DFT results

We ran DFT (PBE) on Ba2SbVO6 [Fm-3m] and found that its net moment is 0.20 μB/atom.

We ran DFT (PBE) on La2NiAlO6 [C2/m] and found that its net moment is 0.10 μB/atom.

We ran DFT-LDA on Ni2CoSi6 [Immm] (-1% (001) biaxial strain) and found that its longest distance from Co to its first shell of neighbours is 2.281 Å and its strain normal to the (001) plane is 0.768 %.

When Zn2Sb2Te5 [P-3m1] is calculated with PBE+D3(BJ) (remark: doubtful), the density of states within about 0.2 eV of the Fermi level is 0.133 states/eV per atom.

We ran DFT (PBE) on GeSiO4 [Cc] (-2.4% (001) biaxial strain) and found that its energy relative to the unstrained cell is 4.643 meV/atom and its mean in-plane stress, positive in tension is -1.676 GPa.

When TiZrBa2O6 [P4/mmm] (+3% axial strain along [110] at fixed cross-section) is calculated with DFT (PBEsol), the calculated smallest direct gap is 1.869 eV.

When Nb2O5 [Pmm2] (-1% (010) biaxial strain) is calculated with DFT-LDA, the hole mass (harmonic mean over directions) is 1.881 m_e.

When AlGaN2 [P3m1] (+3% axial strain along [0001] at fixed cross-section) is calculated with DFT (PBEsol), the static permittivity is 9.8.